{"compound": "Cu2ZnSiSeS3", "space_group": "Cm", "method": "DFT (r2SCAN)", "highest phonon frequency [cm-1]": 515, "highest longitudinal phonon frequency at gamma [cm-1]": 515, "mean phonon frequency [cm-1]": 221, "Debye temperature of the mean phonon frequency [K]": 424, "widest phonon gap [cm-1]": 89, "zero point energy [meV/atom]": 41.1}
{"compound": "tribarium tungstate (Ba3WO6)", "space_group": "P-1", "method": "DFT (r2SCAN)", "highest phonon frequency [cm-1]": 797, "highest longitudinal phonon frequency at gamma [cm-1]": 797, "mean phonon frequency [cm-1]": 272, "Debye temperature of the mean phonon frequency [K]": 521, "widest phonon gap [cm-1]": 93, "zero point energy [meV/atom]": 50.5}
{"compound": "LaNi2Ge2", "space_group": "I4/mmm", "method": "DFT (r2SCAN)", "highest phonon frequency [cm-1]": 237}
{"compound": "PdGeS3", "space_group": "C2/m", "method": "r2SCAN+rVV10", "highest phonon frequency [cm-1]": 431, "mean phonon frequency [cm-1]": 236, "Debye temperature of the mean phonon frequency [K]": 453, "widest phonon gap [cm-1]": 54, "zero point energy [meV/atom]": 43.9, "isochoric specific heat at 298 K [J/(g K)]": 0.398}
{"compound": "francisite-type BiCu3O2(SeO3)2I", "method": "r2SCAN+rVV10", "highest phonon frequency [cm-1]": 826, "mean phonon frequency [cm-1]": 314, "Debye temperature of the mean phonon frequency [K]": 603, "widest phonon gap [cm-1]": 86, "zero point energy [meV/atom]": 58.4, "isochoric specific heat at 298 K [J/(g K)]": 0.367}
{"compound": "YBiO4", "space_group": "P2/c", "method": "DFT (r2SCAN)", "highest phonon frequency [cm-1]": 662, "highest longitudinal phonon frequency at gamma [cm-1]": 644, "mean phonon frequency [cm-1]": 326, "Debye temperature of the mean phonon frequency [K]": 625, "widest phonon gap [cm-1]": 0, "zero point energy [meV/atom]": 60.6}
{"compound": "copper tungsten sulfide (Cu2WS4)", "space_group": "P-42m", "method": "r2SCAN+rVV10", "highest phonon frequency [cm-1]": 460, "mean phonon frequency [cm-1]": 225, "Debye temperature of the mean phonon frequency [K]": 431, "widest phonon gap [cm-1]": 138, "zero point energy [meV/atom]": 41.8, "isochoric specific heat at 298 K [J/(g K)]": 0.352}
{"compound": "BaCaSbF7", "space_group": "P21/c", "method": "DFT (r2SCAN)", "highest phonon frequency [cm-1]": 510, "mean phonon frequency [cm-1]": 215, "Debye temperature of the mean phonon frequency [K]": 413, "widest phonon gap [cm-1]": 18, "zero point energy [meV/atom]": 40.1, "isochoric specific heat at 298 K [J/(g K)]": 0.518}
{"compound": "Mg2Mn3CrS8", "space_group": "C2/m", "method": "DFT (r2SCAN)", "highest phonon frequency [cm-1]": 387}
{"compound": "Ba3LaScS6", "space_group": "R-3c", "method": "r2SCAN+rVV10", "highest phonon frequency [cm-1]": 336, "highest longitudinal phonon frequency at gamma [cm-1]": 336, "mean phonon frequency [cm-1]": 168, "Debye temperature of the mean phonon frequency [K]": 322, "widest phonon gap [cm-1]": 0, "zero point energy [meV/atom]": 31.2}
{"compound": "tetragonal BaNi2P4", "method": "DFT (r2SCAN)", "highest phonon frequency [cm-1]": 455}
{"compound": "BaRhRuO6", "space_group": "P312", "method": "DFT (r2SCAN)", "remark": "may be too low, without LO-TO splitting", "highest phonon frequency [cm-1]": 657}
{"compound": "BaZn2As2", "space_group": "P-3m1", "method": "DFT (r2SCAN)", "highest phonon frequency [cm-1]": 214, "highest longitudinal phonon frequency at gamma [cm-1]": 214, "mean phonon frequency [cm-1]": 128, "Debye temperature of the mean phonon frequency [K]": 246, "widest phonon gap [cm-1]": 9, "zero point energy [meV/atom]": 23.9}
{"compound": "Ba3TaAs3O", "space_group": "Pnma", "method": "r2SCAN+rVV10", "highest phonon frequency [cm-1]": 696, "highest longitudinal phonon frequency at gamma [cm-1]": 696, "mean phonon frequency [cm-1]": 157, "Debye temperature of the mean phonon frequency [K]": 302, "widest phonon gap [cm-1]": 330, "zero point energy [meV/atom]": 29.3}
{"compound": "Rb3K2AuBi2", "space_group": "R-3m", "method": "r2SCAN+rVV10", "highest phonon frequency [cm-1]": 151, "highest longitudinal phonon frequency at gamma [cm-1]": 151, "mean phonon frequency [cm-1]": 71, "Debye temperature of the mean phonon frequency [K]": 136, "widest phonon gap [cm-1]": 14, "zero point energy [meV/atom]": 13.2}
{"compound": "zircon lutetium orthovanadate", "method": "DFT (r2SCAN)", "highest phonon frequency [cm-1]": 978, "highest longitudinal phonon frequency at gamma [cm-1]": 972, "mean phonon frequency [cm-1]": 386, "Debye temperature of the mean phonon frequency [K]": 740, "widest phonon gap [cm-1]": 269, "zero point energy [meV/atom]": 71.7}